First-principles data

HgZnSeTe (P3m1) | DFT-PBE | formation energy -0.37 eV per atom
Mo3SnS8 (P-6m2), +1% biaxial strain parallel to (0001), zero out-of-plane strain | r2SCAN+D3(BJ) | average nearest-neighbor distance ⟨d_NN⟩ 2.456 angstrom | shortest Sn–neighbor distance in the first coordination shell 2.515 angstrom | maximum first-shell bond length around tin 2.515 angstrom
Li2CdPb (Fm-3m) | PET-OMat-S (machine-learned potential) (remark: without LO-TO splitting) | top zone-centre optical mode 267 1/cm
Mo4S6SeTe (Pm) | GW (G0W0@PBE) | calculated VBM–CBM gap 0.86 eV
RuGe (Pm-3m), +1.2% axial strain in the [001] direction | PET-OMat-S (machine-learned potential) | ΔE vs. the undeformed cell 2.001 meV per atom | uniaxial stress (+ tensile, − compressive) 3.741 GPa
Pb5SSe2Te2 (R3m) | GFN1-xTB (tight binding) | volume 27.0 Å^3/atom
V2CSi (R-3m), biaxially strained by +2.25% in the (0001) plane | PW91 | average Fermi velocity 2.922 10⁵ m/s
Ga3Ni3P4Cl4 (Imm2) | DFT-PBE | ρ 4.168 g/cm3 | average nearest-neighbor distance ⟨d_NN⟩ 2.324 angstrom | a-axis lattice constant 6.520 angstrom | lattice parameter b 7.182 angstrom | lattice parameter c 11.08 angstrom | d_avg (Ga site to first-shell neighbours) 2.502 angstrom